Relaxed structures from a DFT study of these cases:
- interstitial Cl in NbN (P-6m2); Cl takes a site of N and pushes that atom out
- a neutral N vacancy in NbN (P-6m2)
- Cl trapped at a vacancy of N in NbN (P-6m2)
- a neutral Nb vacancy in NbN (P-6m2)
- Cl trapped at a vacancy of Nb in NbN (P-6m2)
- Cl migration by the interstitial mechanism in NbN (P-6m2); at rest Cl takes a site of N and pushes that atom out

They can include metastable forms, forms that only their symmetry keeps from distorting, and reference structures, such as a clean host or a free molecule. Many lattices were held, and may come from another functional. Learned potentials proposed many of the starting structures, and made any amorphous part.

A supercell (1 Cl, 64 N and 64 Nb atoms), relaxed in r2SCAN:
129
Lattice="0 0 11.5943 11.8915 0 0 -5.9458 10.2983 0" pbc="T T T"
Nb 4.462 2.576 -0.001
Nb 5.943 5.156 -0.001
Nb -1.487 7.725 -0.001
Nb 1.481 7.714 0
N 8.926 1.719 0.798
Cl -0.037 1.722 1.449
N 2.975 1.727 1.449
N 5.959 1.729 1.449
N -1.5 4.272 1.449
N 1.509 4.293 1.449
N 4.464 4.296 1.449
N 7.424 4.277 1.449
N -2.975 6.867 1.449
N -0.006 6.862 1.449
N 2.974 6.857 1.449
N 5.953 6.856 1.449
N -4.462 9.418 1.449
N -1.495 9.44 1.449
N 1.507 9.445 1.449
N 4.46 9.42 1.449
N 8.926 1.719 2.1
Nb 2.973 -0.001 2.9
Nb 5.944 -0.001 2.901
Nb 4.462 2.576 2.899
Nb 0.008 5.161 2.9
Nb 2.983 5.157 2.902
Nb 5.942 5.156 2.899
Nb 8.909 5.162 2.904
Nb -1.487 7.725 2.899
Nb 1.481 7.714 2.898
Nb 4.461 7.697 2.9
Nb 7.439 7.709 2.902
Nb 1.57 2.618 2.962
Nb 7.368 2.609 3.005
Nb 2.972 10.226 3.007
Nb 5.954 10.19 2.965
Nb -1.502 2.666 3.088
N -2.974 6.869 4.349
N 0 6.866 4.348
N -1.49 9.441 4.343
N 0.024 1.714 4.394
N 2.988 1.715 4.363
N 5.923 1.714 4.375
N -1.489 4.348 4.399
N 1.497 4.309 4.363
N 4.46 4.294 4.353
N 7.42 4.316 4.378
N 2.972 6.859 4.353
N 5.947 6.859 4.355
N -4.445 9.422 4.361
N 1.472 9.421 4.372
N 4.464 9.402 4.386
N 8.906 1.719 4.473
Nb -1.479 2.58 5.841
Nb 1.494 2.575 5.813
Nb 4.457 2.576 5.804
Nb 7.422 2.579 5.828
Nb -2.978 5.165 5.807
Nb 0.005 5.162 5.806
Nb 2.976 5.151 5.801
Nb 5.942 5.153 5.802
Nb -4.457 7.721 5.801
Nb -1.487 7.727 5.797
Nb 1.484 7.718 5.8
Nb 4.461 7.712 5.805
Nb -5.939 10.292 5.813
Nb -2.968 10.294 5.802
Nb -0.007 10.294 5.801
Nb 2.969 10.287 5.829
N 0.017 1.71 7.246
N 2.978 1.712 7.246
N 5.932 1.71 7.246
N 8.912 1.713 7.246
N -1.483 4.314 7.246
N 1.491 4.297 7.246
N 4.457 4.292 7.246
N 7.426 4.305 7.246
N -2.972 6.873 7.246
N -0.002 6.871 7.246
N 2.971 6.862 7.246
N 5.948 6.864 7.246
N -4.453 9.435 7.246
N -1.489 9.438 7.246
N 1.475 9.429 7.246
N 4.466 9.427 7.246
Nb -1.479 2.58 8.651
Nb 1.494 2.575 8.68
Nb 4.458 2.576 8.689
Nb 7.422 2.579 8.664
Nb -2.978 5.165 8.686
Nb 0.005 5.162 8.686
Nb 2.976 5.151 8.692
Nb 5.942 5.153 8.691
Nb -4.457 7.72 8.692
Nb -1.487 7.727 8.696
Nb 1.484 7.718 8.693
Nb 4.461 7.712 8.688
Nb -5.938 10.292 8.68
Nb -2.968 10.294 8.691
Nb -0.007 10.294 8.692
Nb 2.969 10.287 8.664
N 8.906 1.719 10.02
N 0.024 1.714 10.099
N 2.988 1.715 10.129
N 5.923 1.714 10.117
N -1.489 4.348 10.094
N 1.497 4.309 10.13
N 4.46 4.294 10.139
N 7.42 4.316 10.115
N -2.974 6.869 10.143
N 0 6.865 10.145
N 2.972 6.859 10.14
N 5.947 6.859 10.138
N -4.445 9.422 10.131
N 1.472 9.421 10.121
N 4.464 9.402 10.106
N -1.49 9.441 10.15
Nb -1.502 2.666 11.404
Nb 1.57 2.618 11.531
Nb 7.368 2.609 11.488
Nb 2.972 10.226 11.486
Nb 5.954 10.189 11.528
Nb 2.973 -0.001 11.593
Nb 5.944 -0.001 11.592
Nb 0.008 5.161 11.593
Nb 2.983 5.157 11.591
Nb 8.909 5.162 11.589
Nb 4.461 7.697 11.593
Nb 7.439 7.708 11.591

A supercell (1 Cl, 63 N and 64 Nb atoms), relaxed in r2SCAN:
128
Lattice="0 0 11.5943 11.8915 0 0 -5.9458 10.2983 0" pbc="T T T"
Nb -1.485 7.723 0
Nb 1.487 7.723 0
Nb 0.001 10.297 0
Cl 0 1.715 1.449
N 2.984 1.734 1.449
N 5.946 1.718 1.449
N 8.908 1.734 1.449
N -1.508 4.29 1.449
N 1.508 4.29 1.449
N 4.469 4.295 1.449
N 7.423 4.295 1.449
N -2.975 6.863 1.449
N 0.001 6.859 1.449
N 2.976 6.863 1.449
N 5.946 6.854 1.449
N -4.47 9.42 1.449
N -1.491 9.442 1.449
N 1.492 9.442 1.449
N 4.47 9.421 1.449
Nb 2.973 -0.001 2.899
Nb 8.919 -0.001 2.899
Nb 4.475 2.576 2.901
Nb 7.418 2.576 2.901
Nb 0 5.148 2.899
Nb 5.946 5.148 2.9
Nb 2.983 5.16 2.901
Nb 8.909 5.16 2.901
Nb -1.485 7.723 2.898
Nb 1.486 7.723 2.898
Nb 4.455 7.708 2.901
Nb 7.438 7.708 2.901
Nb 0 10.297 2.898
Nb 1.571 2.623 2.965
Nb 10.321 2.623 2.965
Nb 5.946 10.199 2.965
N 5.946 1.716 4.35
N -2.973 6.864 4.35
N 0 6.862 4.343
N 2.974 6.864 4.349
N -1.488 9.44 4.343
N 1.489 9.44 4.343
N 0 1.716 4.366
N 2.992 1.715 4.361
N 8.9 1.715 4.361
N -1.495 4.307 4.361
N 1.496 4.307 4.361
N 4.464 4.293 4.351
N 7.428 4.293 4.351
N 5.946 6.859 4.351
N -4.449 9.423 4.361
N 4.449 9.423 4.361
Nb -1.486 2.574 5.809
Nb 1.487 2.574 5.809
Nb 4.464 2.575 5.801
Nb 7.428 2.575 5.801
Nb 5.946 5.148 5.798
Nb 0 5.154 5.802
Nb 2.976 5.152 5.801
Nb 8.916 5.151 5.801
Nb -1.486 7.723 5.796
Nb 1.486 7.723 5.796
Nb 4.458 7.718 5.801
Nb 7.434 7.718 5.801
Nb -5.945 10.297 5.809
Nb -2.968 10.295 5.802
Nb 0 10.297 5.796
Nb 2.969 10.295 5.802
N 0 1.715 7.246
N 2.978 1.714 7.246
N 5.946 1.714 7.246
N 8.914 1.714 7.246
N -1.487 4.295 7.246
N 1.487 4.295 7.246
N 4.461 4.291 7.246
N 7.431 4.291 7.246
N -2.971 6.866 7.246
N 0 6.866 7.246
N 2.971 6.866 7.246
N 5.946 6.863 7.246
N -4.455 9.436 7.246
N -1.485 9.438 7.246
N 1.485 9.438 7.246
N 4.455 9.436 7.246
Nb -1.486 2.574 8.683
Nb 1.487 2.574 8.683
Nb 4.464 2.575 8.691
Nb 7.428 2.575 8.691
Nb 5.946 5.148 8.694
Nb 0 5.154 8.691
Nb 2.976 5.151 8.691
Nb 8.916 5.151 8.691
Nb -1.486 7.723 8.696
Nb 1.486 7.723 8.696
Nb 4.458 7.718 8.691
Nb 7.434 7.718 8.691
Nb -5.945 10.297 8.683
Nb -2.968 10.295 8.691
Nb 0 10.297 8.696
Nb 2.969 10.295 8.691
N 0 1.715 10.126
N 2.992 1.715 10.131
N 5.946 1.716 10.143
N 8.9 1.715 10.131
N -1.495 4.307 10.131
N 1.496 4.307 10.131
N 4.464 4.293 10.141
N 7.428 4.293 10.141
N -2.973 6.864 10.143
N 0 6.862 10.149
N 2.974 6.864 10.143
N 5.946 6.859 10.141
N -4.449 9.423 10.131
N -1.488 9.44 10.149
N 1.489 9.44 10.149
N 4.449 9.423 10.131
Nb 1.572 2.623 11.527
Nb 10.321 2.623 11.527
Nb 5.946 10.199 11.527
Nb 8.919 -0.001 11.593
Nb 4.475 2.576 11.591
Nb 7.418 2.576 11.591
Nb 0 5.148 11.593
Nb 5.946 5.148 11.592
Nb 2.983 5.16 11.591
Nb 8.909 5.16 11.591
Nb 4.455 7.708 11.591
Nb 7.438 7.708 11.591
Nb -2.972 10.297 11.593

A supercell (1 Cl, 64 N and 63 Nb atoms), relaxed in r2SCAN:
128
Lattice="0 0 11.5943 11.8915 0 0 -5.9458 10.2983 0" pbc="T T T"
Nb -1.484 7.721 -0.001
Cl 11.879 0.002 0.239
N 2.961 1.71 1.435
N 5.945 1.719 1.441
N 8.928 1.71 1.435
N -1.5 4.302 1.435
N 1.498 4.302 1.435
N 4.461 4.289 1.441
N 7.428 4.288 1.441
N -2.971 6.849 1.435
N 2.968 6.848 1.435
N -0.001 6.865 1.444
N 5.944 6.877 1.435
N -1.472 9.445 1.435
N 1.469 9.445 1.435
N 0 1.992 1.589
N -4.227 9.305 1.587
N 4.218 9.3 1.59
Nb -5.945 10.297 2.788
Nb 5.945 0.005 2.896
Nb -1.494 2.606 2.911
Nb 1.494 2.606 2.912
Nb 4.464 2.576 2.896
Nb 7.427 2.576 2.896
Nb 2.977 5.145 2.896
Nb 5.946 5.143 2.896
Nb 8.913 5.146 2.896
Nb 0 5.161 2.898
Nb -4.436 7.701 2.911
Nb -1.476 7.717 2.898
Nb 1.475 7.716 2.898
Nb 4.435 7.7 2.912
Nb -2.943 10.288 2.911
Nb 2.941 10.288 2.912
N -0.001 1.697 4.327
N 5.945 1.718 4.346
N -1.49 4.296 4.35
N 4.461 4.289 4.346
N 7.429 4.289 4.345
N -2.97 6.86 4.35
N -0.001 6.865 4.346
N -4.477 9.449 4.327
N -1.482 9.439 4.35
N 1.479 9.439 4.35
N 4.474 9.449 4.327
N 2.979 1.72 4.353
N 8.911 1.72 4.352
N 1.488 4.296 4.35
N 2.968 6.86 4.35
N 5.945 6.857 4.353
Nb 0 -0.001 5.794
Nb 2.97 0.002 5.795
Nb 8.921 0.002 5.794
Nb 1.487 2.57 5.795
Nb 4.459 2.574 5.797
Nb 7.432 2.574 5.797
Nb 10.403 2.57 5.794
Nb -2.973 5.149 5.797
Nb -0.001 5.149 5.796
Nb 2.972 5.149 5.797
Nb 5.945 5.148 5.797
Nb -1.487 7.723 5.796
Nb 1.486 7.723 5.796
Nb 4.463 7.723 5.795
Nb 7.428 7.723 5.795
Nb -0.001 10.297 5.797
N -0.001 1.714 7.244
N 2.975 1.717 7.238
N 5.945 1.717 7.247
N 8.915 1.718 7.238
N -1.487 4.296 7.239
N 1.485 4.296 7.239
N 4.459 4.29 7.247
N 7.43 4.29 7.247
N -2.969 6.863 7.24
N -0.001 6.865 7.243
N 2.967 6.862 7.239
N 5.945 6.861 7.238
N -4.463 9.441 7.244
N -1.483 9.436 7.24
N 1.481 9.437 7.239
N 4.46 9.441 7.244
Nb 5.945 0.002 8.695
Nb -1.482 2.595 8.683
Nb 1.48 2.595 8.683
Nb 4.461 2.574 8.696
Nb 7.431 2.574 8.696
Nb 2.975 5.147 8.694
Nb 5.946 5.146 8.696
Nb 8.916 5.147 8.695
Nb 0 5.156 8.693
Nb -4.44 7.717 8.683
Nb -1.48 7.719 8.693
Nb 1.479 7.719 8.693
Nb 4.438 7.717 8.683
Nb -2.958 10.283 8.683
Nb 2.957 10.283 8.683
Nb -0.001 -0.001 8.755
N -0.002 1.866 10.013
N -4.333 9.366 10.014
N 4.328 9.365 10.012
N 5.945 1.717 10.148
N 4.458 4.29 10.148
N 7.43 4.289 10.148
N 2.956 1.707 10.16
N 8.934 1.707 10.16
N -1.494 4.29 10.158
N 1.492 4.29 10.157
N -2.978 6.86 10.158
N -0.001 6.865 10.15
N 2.976 6.86 10.157
N 5.945 6.883 10.159
N -1.485 9.445 10.158
N 1.483 9.445 10.158
Nb 5.946 0.001 11.592
Nb -1.451 2.583 11.589
Nb 1.45 2.583 11.59
Nb 4.449 2.568 11.591
Nb 7.441 2.568 11.591
Nb 2.975 5.147 11.592
Nb 8.916 5.147 11.592
Nb 0 5.152 11.593
Nb 5.945 5.159 11.591
Nb -4.434 7.75 11.589
Nb 1.483 7.721 11.593
Nb 4.433 7.75 11.59
Nb -2.984 10.262 11.589
Nb 2.982 10.262 11.589
